Simulation summary

We ran r2SCAN ΔSCF on an O atom (bonded to 3 Hf at 2.03 to 2.29 Å; 3.3 Å from the defect's centre; 4.4 Å into the amorphous HfO2 from the electrode's outer plane) at interstitial O (1.8 Å into the amorphous HfO2 from the electrode's outer plane) in a stack of amorphous HfO2 between Ti3AlC(001) electrodes (remark: atoms' shifts narrowly missed their lab check; one small model of the interface; the stack's own moments are left out) and found that its O 1s chemical shift relative to the same atom in the absence of the defect is 0.35 eV. We ran r2SCAN ΔSCF on an O atom (of a hydroxyl; neighbours Ga at 2.08 Å (which has 5 O), In at 2.18 Å (5 O), In at 2.38 Å (6 O); H at 0.989 Å; 0.99 Å from the defect) at interstitial H (charge +1; as a hydroxyl; nearest metals Ga at 2.4 Å, Zn at 2.5 Å, In at 2.6 Å, In at 2.8 Å and Zn at 3.4 Å) in amorphous InGaZnO_x (In/Ga/Zn molar ratio 1/4/1) (remark: a learned potential made the glass; without the cell's charged background, about 0.2 eV higher per unit of positive charge) and found that its O 1s core-level binding energy shift relative to the O average in the defect-free film is 1.61 eV. When an O atom (neighbours Ga at 1.87 Å (which has 4 O), Zn at 1.99 Å (4 O), Zn at 2.01 Å (3 O), Zn at 2.05 Å (5 O); 3.15 Å from the defect) at an O vacancy holding one H (charge +1; as H on metal; the missing O was bonded to 2 Ga and 1 Zn; nearest metals Ga at 1.7 Å, Zn at 2.0 Å, Ga at 2.9 Å, Zn at 3.1 Å and Ga at 3.4 Å) in amorphous oxide of Ga and Zn in the atomic ratio 1:5 is calculated with r2SCAN ΔSCF (remark: not checked against measurements; a learned potential made the glass; without the cell's charged background, about 0.2 eV higher per unit of positive charge), the O 1s core-level binding energy shift relative to the O average in the defect-free film is 0.39 eV. When an O atom (bonded to 1 H at 1.01 Å, 1 Ga at 1.89 Å and 1 In at 2.19 Å; bonded to the added H; 4.7 Å into the amorphous InGaZnO4 from the interface) at Al on Ga's site with added H (charge +1; 6.3 Å into the amorphous InGaZnO4 from the interface) in a stack of model 2 of the amorphous SiO2/amorphous InGaZnO4 heterostructure is calculated with r2SCAN ΔSCF on HSE06 geometries (remark: atoms' shifts narrowly missed their lab check; one small model of the interface; includes a wider rearrangement of the stack), the O 1s chemical shift relative to the same atom in the absence of the defect is 1.77 eV. When a surface O atom (bonded to 3 La, and to Al of the adsorbate; 0.3 Å below the adsorbate-free surface's top heavy atom; one of 2 alike) beside the adsorbed product of the step O-H* + O-AlEt2* → (O)2AlEt* + C2H6 (earlier: AlEt3 monomer binds at O-H and loses Et as C2H6) on hydroxylated hexagonal La2O3(0001) surface at a coverage of 10.0 OH nm⁻² (surface concentration Γ = 0.83 nm⁻²) is calculated with PBEsol ΔSCF on r2SCAN+rVV10 geometries (remark: its lab check passed, but had no case like this; one of several forms of this termination; the surface is metastable, as it has a lower form; the substrate's O line converged slowly; the product may have lower forms; a little less sure, as it converged slowly), the ΔE_B(O 1s) relative to the substrate line is 0.37 eV. We ran HSE06 ΔSCF on an O atom (bonded to 3 Al at 1.73 to 1.88 Å; 1.8 Å from the defect's centre; 4.8 Å into the amorphous Al2O3 from the interface) at an O vacancy (charge +2; 4.2 Å into the amorphous Al2O3 from the interface) in a stack of a-ZrO2/a-Al2O3 stack (remark: atoms' shifts narrowly missed their lab check; one small model of the interface; includes a wider rearrangement of the stack; includes this model's interface dipole) and found that its O 1s core-electron binding energy shift (ΔCEBE), zeroed at the interior average of the amorphous ZrO2 film without the defect is 1.43 eV. When Ba on Hf's site next to Ta on Hf's site in monoclinic HfO2 in P21/c (charge -1, atom: O with 1 Ta at 1.93 Å, 1 Hf at 1.97 Å, 1 O at 2.32 Å and 1 Ba at 2.36 Å, 1.9 Å from the defect) is calculated with HSE06 ΔSCF on r2SCAN geometries (remark: such values missed their lab check), the O 1s BE shift referenced to the same crystallographic site in the pristine host is -0.21 eV and the O 1s BE shift referenced to the mean over O sites in the pristine host is -0.46 eV. We ran r2SCAN ΔSCF on HSE06 geometries on an O atom (bonded to 1 H at 0.98 Å, 1 Zn at 1.95 Å and 1 Hf at 2.15 Å; bonded to the added H; 0.2 Å into the amorphous HfO2 from the interface) at an O vacancy with added H (charge +3; 1.0 Å into the amorphous HfO2 from the interface) in a stack of a-HfO2/a-InGaZn4O7 stack (remark: atoms' shifts narrowly missed their lab check; one small model of the interface; includes a wider rearrangement of the stack; atoms move off their sites; the passivant doesn't stay bonded at the defect) and found that its O 1s core-electron binding energy shift (ΔCEBE), zeroed at the interior average of the amorphous HfO2 film without the defect is 2.20 eV. When a Ca–vacancy defect pair (Ca(Ga)–Vac(O)) in monoclinic gallium oxide (charge +1, on the Ga site with 4 O at 1.84 to 1.87 Å, the O site with 3 Ga at 1.84 to 1.94 Å and the Ga site with 6 O at 1.94 to 2.07 Å, atom: O with 2 Ga at 1.80 to 1.89 Å and 1 Ca at 2.17 Å, 2.2 Å from the defect) is calculated with PBEsol ΔSCF on r2SCAN geometries (remark: such values missed their lab check), the O 1s BE shift referenced to the same crystallographic site in the pristine host is -0.44 eV and the O 1s BE shift referenced to the mean over O sites in the pristine host is -0.66 eV. We ran PBEsol ΔSCF on r2SCAN geometries on a Mg–Ti defect pair (Mg(Hf)–Ti(Hf)) in ordered Hf0.5Zr0.5O2 in Pc (polar orthorhombic phase, Hf and Zr in alternate (001) planes, charge 0, atom: O with 1 O at 1.50 Å, 1 Mg at 2.03 Å and 2 Zr at 2.34 to 2.36 Å, 2.0 Å from the defect) (remark: such values missed their lab check; less sure, as charge may have moved towards the hole) and found that its O 1s BE shift referenced to the same crystallographic site in the pristine host is 1.95 eV and its O 1s BE shift referenced to the mean over O sites in the pristine host is 2.17 eV. When an O atom (bonded to 3 Pt of the surface) of the adsorbed product of the step OMe* → O* + CH3* (earlier: OMe is adsorbed alone) on bare Pt(111) slab (surface concentration Γ = 0.94 nm⁻²) is calculated with PBEsol ΔSCF on r2SCAN+rVV10 geometries (remark: not checked against measurements; the program warned about the relaxation's electronic state; the product may have lower forms), the core-level O 1s binding-energy shift (relative to O bonded to H and C in gaseous MeOH, after adding the adsorbate-free surface's work function) is -3.11 eV. We ran r2SCAN ΔSCF on an O atom (neighbours Ga at 1.93 Å (which has 4 O), Zn at 2.01 Å (4 O), Zn at 2.08 Å (4 O), In at 2.18 Å (5 O); 2.56 Å from the defect) at an O vacancy holding two H (charge 0; as two H on metals; the missing O was bonded to 3 In and 1 Ga; nearest metals Ga at 1.9 Å, In at 2.3 Å, In at 2.4 Å, In at 2.8 Å and Zn at 3.3 Å) in amorphous InGaZnO4 of low density (5.53 g/cm³) (remark: not checked against measurements; a learned potential made the glass; includes a lasting rearrangement of the glass) and found that its O 1s core-level binding energy shift relative to the O average in the defect-free film is -0.33 eV. We ran PBEsol ΔSCF on HSE06 geometries on an O atom (bonded to 3 Al at 1.77 to 1.81 Å; 2.7 Å from the defect's centre; 1.1 Å into the amorphous Al2O3 from the interface) at an O vacancy (charge +2; 1.1 Å into the amorphous In3GaZn2O8 from the interface) in a stack of a-Al2O3/a-In3GaZn2O8 stack (remark: atoms' shifts narrowly missed their lab check; one small model of the interface; includes a wider rearrangement of the stack) and found that its O 1s core-electron binding energy shift (ΔCEBE), zeroed at the interior average of the amorphous Al2O3 film without the defect is 1.31 eV, its initial-state part of ΔE_B(O 1s) w.r.t. the mean E_B of interior sites in amorphous Al2O3 with the defect absent is 1.32 eV and its final-state contribution to the O 1s core-level shift relative to the mean line inside defect-free amorphous Al2O3 is -0.01 eV. When an O atom (of a hydroxyl; neighbours In at 2.03 Å (which has 4 O), In at 2.17 Å (6 O); H at 0.969 Å; 0.97 Å from the defect) at interstitial H (charge +1; as a hydroxyl; nearest metals In at 2.4 Å, In at 2.4 Å, In at 3.0 Å, Ga at 3.1 Å and Ga at 3.1 Å) in amorphous oxide of In and Ga in the atomic ratio 2:1 is calculated with LAK ΔSCF on r2SCAN geometries (remark: a learned potential made the glass; without the cell's charged background, about 0.2 eV higher per unit of positive charge), the O 1s core-level binding energy shift relative to the O average in the defect-free film is 1.27 eV. When an O atom (bonded to 4 Hf at 2.08 to 2.27 Å; 2.6 Å from the defect's centre; 2.5 Å into the monoclinic HfO2 from the interface) at an O vacancy (charge +2; 3.4 Å into the monoclinic HfO2 from the interface) in a stack of monoclinic HfO2(001)/amorphous SiO2 stack is calculated with HSE06 ΔSCF (remark: atoms' shifts narrowly missed their lab check; one small model of the interface; atoms move off their sites; the defect has rebonded away from its first site), the shift in the oxygen 1s binding energy from its average in the interior of the monoclinic HfO2 in the structure without the defect is 1.06 eV. When an O atom (neighbours Ga at 1.84 Å (which has 4 O), In at 2.09 Å (4 O), In at 2.15 Å (6 O); 3.58 Å from the defect) at an O vacancy holding one H (charge -1; as H on metal; the missing O was bonded to 4 In; nearest metals In at 2.0 Å, In at 2.1 Å, In at 2.3 Å, In at 2.4 Å and In at 3.8 Å) in amorphous In-Ga oxide (In:Ga = 1:1) is calculated with r2SCAN ΔSCF (remark: not checked against measurements; a learned potential made the glass; it may ionize in a larger cell; metals trap two of the electrons, and in HSE06 such forms are almost never as stable as charge +1; without the cell's charged background, about 0.2 eV higher per unit of positive charge), the O 1s core-level binding energy shift relative to the O average in the defect-free film is 0.07 eV. When an O atom (of a hydroxyl; neighbours In at 2.15 Å (which has 5 O), In at 2.23 Å (5 O), In at 2.44 Å (6 O); H at 0.983 Å; 0.98 Å from the defect) at interstitial H (charge +1; as a hydroxyl; nearest metals In at 2.6 Å, In at 2.8 Å, In at 2.9 Å, In at 2.9 Å and In at 3.1 Å) in amorphous oxide of In and Zn in the atomic ratio 5:1 is calculated with r2SCAN ΔSCF (remark: a learned potential made the glass; without the cell's charged background, about 0.2 eV higher per unit of positive charge), the O 1s core-level binding energy shift relative to the O average in the defect-free film is 1.76 eV. When an O atom (bonded to 2 Hf at 1.89 to 2.06 Å with an angle of 132°; 3.4 Å from the defect's centre; 3.2 Å into the amorphous HfO2 from the SiO2/HfO2 interface nearest the channel's lower face) at interstitial H (charge -1; 3.7 Å into the amorphous HfO2 from the SiO2/HfO2 interface nearest the channel's lower face) in a stack of HfO2/SiO2 on a (110)-oriented silicon substrate is calculated with r2SCAN ΔSCF on HSE06 geometries (remark: atoms' shifts narrowly missed their lab check; one small model of the interface; includes a wider rearrangement of the stack; includes this model's interface dipole), the O 1s binding energy shift with respect to the average peak position within the amorphous SiO2 on top of the channel without the defect is -2.81 eV. We ran PBEsol ΔSCF on r2SCAN+rVV10 geometries on an O atom (bonded to C, and to Zr of the surface) of intact adsorbed acetone on clean monoclinic ZrO2(-111) slab (surface concentration Γ = 0.75 nm⁻²) (remark: not checked against measurements; a bond of the surface opens) and found that its core-level O 1s binding-energy shift (relative to O bonded to C in gaseous acetone) is -2.07 eV.